DFT results

1. a-InGaZnO (In:Ga:Zn = 1:3:2), O atom (bonded to 2 Ga and 1 Zn at 1.83 to 1.97 Å), no defects, quench #6: r²SCAN with semicore states (remark: such values missed their lab check; a learned potential made the glass) C_Q(¹⁷O) 4.68 MHz
2. a-InGaZnO (In:Ga:Zn = 2:1:2), O atom (bonded to 2 In and 2 Ga; 3.39 Å from the defect) at an O vacancy with one H 3.5 Å away (charge -1; as H on metal; the missing O was bonded to 2 In and 1 Zn; the metals nearest to the vacant site are In at 1.6 Å, Zn at 1.7 Å, Zn at 1.8 Å, In at 3.6 Å and Zn at 4.0 Å): r2SCAN (remark: such values missed their lab check; a learned potential made the glass; metals trap two of the electrons, and in HSE06 such forms are almost never as stable as charge +1) C_Q(¹⁷O) 1.70 MHz, EFG asymmetry parameter η 0.72
3. In-Ga-O in the amorphous phase (In:Ga at. ratio 1:1), O atom (bonded to 1 In and 2 Ga; 3.52 Å from the defect) at an O vacancy with one H 3.4 Å away (charge -1; as H on metal; the missing O was bonded to 3 In and 1 Ga; the metals nearest to the vacant site are In at 1.5 Å, In at 2.0 Å, Ga at 2.2 Å, In at 3.3 Å and Ga at 3.6 Å): LAK on r²SCAN geometries (remark: such values missed their lab check; a learned potential made the glass; metals trap two of the electrons, and in HSE06 such forms are almost never as stable as charge +1) C_Q(¹⁷O) 4.23 MHz
4. a-In$_{2}$O$_{3}$, O atom (bonded to 3 In; 3.96 Å from the defect) at interstitial H (charge -1; as H on metal; nearest metals In at 1.9 Å, In at 2.7 Å, In at 2.9 Å, In at 3.1 Å and In at 3.2 Å): r2SCAN (remark: such values missed their lab check; a learned potential made the glass; usually not the lowest form at this charge) C_Q(¹⁷O) 4.83 MHz, EFG asymmetry parameter η 0.75
5. a-InGaZnO (In:Ga:Zn = 1:4:1), O atom (bonded to 2 Ga and 1 Zn at 1.82 to 1.87 Å), no defects, quench #5: r²SCAN with semicore states (remark: such values missed their lab check; a learned potential made the glass) C_Q(¹⁷O) 5.59 MHz
6. In-Zn-O in the amorphous phase (In:Zn at. ratio 2:1), O atom (bonded to 2 In and 1 Zn; 3.56 Å from the defect) at an O vacancy with one H 4.4 Å away (charge -1; as H on metal; the missing O was bonded to 2 In and 2 Zn; the metals nearest to the vacant site are In at 1.8 Å, In at 2.0 Å, Zn at 2.2 Å, Zn at 3.2 Å and In at 3.5 Å): r2SCAN (remark: such values missed their lab check; a learned potential made the glass; the structure isn't a minimum in HSE06; it may ionize in a larger cell; metals trap two of the electrons, and in HSE06 such forms are almost never as stable as charge +1) C_Q(¹⁷O) 4.95 MHz, EFG asymmetry parameter η 0.32
7. In-Zn-O in the amorphous phase (In:Zn at. ratio 1:1), O atom (bonded to 4 In; 3.37 Å from the defect) at interstitial H (charge -1; as a hydroxyl; nearest metals In at 2.6 Å, Zn at 2.6 Å, In at 2.6 Å, In at 2.9 Å and Zn at 2.9 Å): LAK on r²SCAN geometries (remark: such values missed their lab check; a learned potential made the glass; metals trap two of the electrons, and in HSE06 such forms are almost never as stable as charge +1; includes a lasting rearrangement of the glass) C_Q(¹⁷O) 1.84 MHz
8. amorphous In-Ga-Zn oxide (In:Ga:Zn = 1:2:1), O atom (bonded to 2 Ga and 1 Zn; to 2 Ga and 2 Zn without the defect; 2.67 Å from the defect) at an O vacancy holding two H (charge 0; as two H on metals; the missing O was bonded to 2 Ga and 1 Zn; nearest metals Ga at 1.7 Å, Zn at 2.6 Å, Ga at 2.6 Å, Ga at 3.1 Å and Ga at 3.1 Å): r2SCAN (remark: such values missed their lab check; a learned potential made the glass; includes a lasting rearrangement of the glass) C_Q(¹⁷O) -4.20 MHz, EFG asymmetry parameter η 0.73
9. amorphous In-Zn oxide (In:Zn = 5:1), O atom (bonded to 4 In; 2.99 Å from the defect) at an O vacancy (charge +2; the missing O was bonded to 3 In; nearest metals In at 2.2 Å, In at 2.4 Å, In at 2.7 Å, Zn at 2.9 Å and In at 3.4 Å): HSE06 on r²SCAN geometries (remark: such values missed their lab check; a learned potential made the glass) C_Q(¹⁷O) 1.78 MHz
10. a-InGaZnO (In:Ga:Zn = 10:1:1), O atom (bonded to 3 In and 1 Zn; 3.51 Å from the defect) at an O vacancy with one H 3.1 Å away (charge -1; as H on metal; the missing O was bonded to 4 In; the metals nearest to the vacant site are In at 1.7 Å, In at 1.9 Å, In at 2.2 Å, In at 3.1 Å and In at 3.7 Å): r2SCAN (remark: such values missed their lab check; a learned potential made the glass; it may ionize in a larger cell; metals trap two of the electrons, and in HSE06 such forms are almost never as stable as charge +1) C_Q(¹⁷O) 3.35 MHz, EFG asymmetry parameter η 0.69
11. a-InGaZnO (In:Ga:Zn = 5:1:6), O atom (bonded to 2 In and 2 Zn; 3.25 Å from the defect) at interstitial H (charge -1; as H on metal; nearest metals Zn at 1.6 Å, Zn at 1.7 Å, In at 3.1 Å, In at 3.4 Å and Zn at 3.4 Å): r2SCAN (remark: such values missed their lab check; a learned potential made the glass; usually not the lowest form at this charge; includes a lasting rearrangement of the glass) C_Q(¹⁷O) 2.70 MHz, EFG asymmetry parameter η 0.35
12. amorphous In-Ga-Zn oxide (In:Ga:Zn = 1:1:2), O atom (bonded to 1 In and 3 Zn; 3.13 Å from the defect) at interstitial H (charge -1; as a hydroxyl; nearest metals Zn at 2.5 Å, Zn at 2.6 Å, Zn at 2.6 Å, Zn at 2.6 Å and In at 2.7 Å): HSE06 on r²SCAN geometries (remark: such values missed their lab check; a learned potential made the glass; it may ionize in a larger cell; metals trap two of the electrons, and in HSE06 such forms are almost never as stable as charge +1; includes a lasting rearrangement of the glass) C_Q(¹⁷O) 2.69 MHz